Calculated properties

When gallium antimonide (space group F-43m) (in tension along [210], other stresses relaxed) is calculated with r²SCAN, the true stress at 1% elongation is 0.79 GPa, the true stress at 2.5% elongation is 1.90 GPa, the true stress at 5% elongation is 3.66 GPa, the true stress at 7.5% elongation is 5.27 GPa, the true stress at 10% elongation is 6.69 GPa and the true stress at 12.5% elongation is 7.87 GPa. When titanium aluminide (space group P4/mmm) (L10 structure, in tension along [110], other stresses relaxed) is calculated with PBEsol (remark: past the first instability in r2SCAN), the true stress at 7.5% elongation is 8.13 GPa, the true stress at 10% elongation is 9.52 GPa, the true stress at 12.5% elongation is 10.4 GPa, the true stress at 13.8% elongation is 10.5 GPa, the true stress at 15% elongation is 10.4 GPa and the true stress at 15.6% elongation is 10.3 GPa. We ran RPBE on an ordered alloy formed by replacing 1 out of every 8 N atoms with O in aluminum nitride (space group P6_3mc) (wurtzite structure, neutral Al8N7O cell of symmetry P1, in tension along [0001], other stresses relaxed) (remark: may be of another magnetic state; the cell distorts with no load, and only one orientation of that was followed; a metastable form, as the cell has a lower one with no load) and found that its true stress at 9.1% elongation is 23.5 GPa. We ran RPBE on ruthenium (space group Fm-3m) (in tension along [211], other stresses relaxed) (remark: past the first instability in r2SCAN) and found that its true stress at 7.5% elongation is 27.1 GPa, its true stress at 10% elongation is 33.1 GPa, its true stress at 12.5% elongation is 37.5 GPa, its true stress at 15% elongation is 40.4 GPa, its true stress at 17.5% elongation is 41.9 GPa and its true stress at 20% elongation is 42.0 GPa. We ran r²SCAN on boron arsenide (space group F-43m) (in uniaxial strain normal to (100), lateral lattice held) and found that its true stress at 18% elongation is 40.0 GPa, its true stress at 21% elongation is 44.3 GPa, its true stress at 24% elongation is 47.7 GPa, its true stress at 27% elongation is 49.9 GPa, its true stress at 30% elongation is 51.2 GPa and its true stress at 33% elongation is 51.6 GPa. When indium phosphide (space group P6_3mc) (wurtzite structure, in tension along [10-10], other stresses relaxed) is calculated with PBEsol, the true stress at 15% elongation is 10.9 GPa, the true stress at 17.5% elongation is 11.7 GPa, the true stress at 20% elongation is 11.9 GPa, the true stress at 22.5% elongation is 11.7 GPa and the true stress at 25% elongation is 8.25 GPa. We ran PBEsol on Mo3Si (space group Pm-3n) (Cr3Si-type structure, in tension along [111], other stresses relaxed) and found that its true stress at 1% elongation is 2.99 GPa, its true stress at 2.5% elongation is 7.22 GPa, its true stress at 5% elongation is 13.7 GPa, its true stress at 7.5% elongation is 19.3 GPa, its true stress at 10% elongation is 23.9 GPa and its true stress at 12.5% elongation is 27.5 GPa. When zinc oxide (space group P6_3mc) (wurtzite structure, under a constant hydrostatic pressure of 4 GPa, in tension along [0001], other stresses relaxed, stress and strain counted from the hydrostatic state) is calculated with RPBE, the true stress at 15% elongation is 23.1 GPa, the true stress at 15.9% elongation is 23.4 GPa, the true stress at 16.2% elongation is 23.4 GPa, the true stress at 16.9% elongation is 23.0 GPa and the true stress at 17.5% elongation is 22.1 GPa. When hafnium disulfide (space group P-3m1) (1T polytype, in tension along [2-1-10], other stresses relaxed) is calculated with optB88-vdW (remark: past the first instability in r2SCAN+rVV10), the true stress at 25% elongation is 18.4 GPa and the true stress at 25.6% elongation is 18.2 GPa. We ran PBEsol on an ordered alloy formed by replacing 1 out of every 8 Ga atoms with Sn in gallium arsenide (space group F-43m) (neutral Ga7SnAs8 cell of symmetry F-43m, in tension along [111], other stresses relaxed) and found that its true stress at 15% elongation is 10.7 GPa, its true stress at 17.5% elongation is 11.0 GPa, its true stress at 18.8% elongation is 10.9 GPa and its true stress at 20% elongation is 10.5 GPa. We ran RPBE on Al3Sc (space group Pm-3m) (L12 structure, under a constant hydrostatic pressure of 4 GPa, in tension along [111], other stresses relaxed, stress and strain counted from the hydrostatic state) (remark: past the first instability in r2SCAN) and found that its true stress at 17.5% elongation is 17.0 GPa, its true stress at 20% elongation is 17.4 GPa, its true stress at 22.5% elongation is 17.6 GPa, its true stress at 25% elongation is 17.8 GPa, its true stress at 27.5% elongation is 18.0 GPa and its true stress at 30% elongation is 18.0 GPa. We ran r²SCAN on hafnium oxide (space group Pca2_1) (polar orthorhombic structure, axes b < c < a, in tension along [100], other stresses relaxed) and found that its true stress at 1% elongation is 3.27 GPa, its true stress at 2.5% elongation is 7.60 GPa, its true stress at 3.8% elongation is 10.2 GPa, its true stress at 4.4% elongation is 11.0 GPa and its true stress at 5% elongation is 10.9 GPa. When ZnSe (space group F-43m) (in tension along [110], other stresses relaxed) is calculated with r²SCAN, the true stress at 15% elongation is 8.31 GPa, the true stress at 17.5% elongation is 8.95 GPa, the true stress at 20% elongation is 9.35 GPa, the true stress at 22.5% elongation is 9.61 GPa, the true stress at 25% elongation is 9.76 GPa and the true stress at 27.5% elongation is 9.80 GPa. We ran r²SCAN on indium nitride (space group P6_3mc) (wurtzite structure, in tension along [2-1-10], other stresses relaxed) and found that its true stress at 15% elongation is 18.0 GPa, its true stress at 17.5% elongation is 19.6 GPa, its true stress at 18.7% elongation is 19.7 GPa and its true stress at 20% elongation is 19.6 GPa. We ran RPBE on CdTe (space group F-43m) (in tension along [221], other stresses relaxed) and found that its true stress at 15% elongation is 4.09 GPa, its true stress at 16.2% elongation is 4.06 GPa and its true stress at 17.5% elongation is 3.77 GPa. We ran PBEsol on cadmium sulfide (space group F-43m) (in tension along [100], other stresses relaxed) (remark: past the first instability in r2SCAN) and found that its true stress at 40% elongation is 20.8 GPa, its true stress at 42.5% elongation is 21.7 GPa, its true stress at 45% elongation is 22.3 GPa, its true stress at 47.5% elongation is 22.6 GPa, its true stress at 50% elongation is 22.3 GPa and its true stress at 52.5% elongation is 21.0 GPa. When platinum silicide (space group Pnma) (MnP-type structure, axes b < a < c, in tension along [100], other stresses relaxed) is calculated with RPBE (remark: in r2SCAN the structure is unstable, or nearly so, even before it's strained), the true stress at 1% elongation is 1.66 GPa, the true stress at 2.5% elongation is 3.77 GPa, the true stress at 5% elongation is 5.83 GPa, the true stress at 7.5% elongation is 7.30 GPa, the true stress at 10% elongation is 8.16 GPa and the true stress at 12.5% elongation is 8.52 GPa. We ran r²SCAN on an ordered alloy formed by replacing 1 out of every 16 Mo atoms with Ni in molybdenum (space group Im-3m) (neutral Mo15Ni cell of symmetry Pm-3m, in tension along [100], other stresses relaxed) and found that its true stress at 12.5% elongation is 25.4 GPa, its true stress at 13.8% elongation is 24.7 GPa and its true stress at 15% elongation is 23.8 GPa. When rhodium silicide (space group P2_13) (B20 structure, in tension along [100], other stresses relaxed) is calculated with PBEsol, the true stress at 1% elongation is 2.20 GPa, the true stress at 2.5% elongation is 5.04 GPa, the true stress at 5% elongation is 8.08 GPa, the true stress at 6.2% elongation is 8.56 GPa and the true stress at 7.5% elongation is 8.39 GPa. We ran PBEsol on tantalum trialuminide (space group I4/mmm) (D022 structure, under a constant hydrostatic tension of 2 GPa, in tension along [001], other stresses relaxed, stress and strain counted from the hydrostatic state) (remark: past the first instability in r2SCAN) and found that its true stress at 30% elongation is 28.4 GPa. We ran RPBE on an ordered alloy formed by replacing 1 out of every 16 Ge atoms with S in germanium (space group Fd-3m) (neutral Ge15S cell of symmetry R3m, in tension along [111], other stresses relaxed) and found that its true stress at 15% elongation is 7.51 GPa, its true stress at 17.5% elongation is 7.69 GPa, its true stress at 18.8% elongation is 7.64 GPa and its true stress at 20% elongation is 7.48 GPa. When tungsten diselenide (space group P6_3/mmc) (2H polytype, in tension along [10-10], other stresses relaxed) is calculated with optB88-vdW, the true stress at 15% elongation is 16.9 GPa, the true stress at 17.5% elongation is 18.5 GPa, the true stress at 20% elongation is 19.8 GPa, the true stress at 22.5% elongation is 20.8 GPa, the true stress at 25% elongation is 21.5 GPa and the true stress at 27.5% elongation is 21.7 GPa. When platinum dialuminide (space group Fm-3m) (fluorite-type structure, under a constant hydrostatic pressure of 4 GPa, in tension along [100], other stresses relaxed, stress and strain counted from the hydrostatic state) is calculated with PBEsol (remark: past the first instability in r2SCAN), the true stress at 25% elongation is 21.4 GPa, the true stress at 27.5% elongation is 24.0 GPa, the true stress at 30% elongation is 26.6 GPa, the true stress at 32.5% elongation is 29.4 GPa, the true stress at 35% elongation is 32.1 GPa and the true stress at 37.5% elongation is 34.4 GPa. When cobalt monosilicide (space group P2_13) (B20 structure, in tension along [110], other stresses relaxed) is calculated with r²SCAN, the true stress at 13.2% elongation is 26.5 GPa and the true stress at 15% elongation is 25.5 GPa. When indium arsenide (space group F-43m) (in uniaxial strain normal to (100), lateral lattice held) is calculated with RPBE, the true stress at 36% elongation is 11.5 GPa, the true stress at 39% elongation is 11.5 GPa, the true stress at 42% elongation is 11.4 GPa and the true stress at 45% elongation is 11.2 GPa.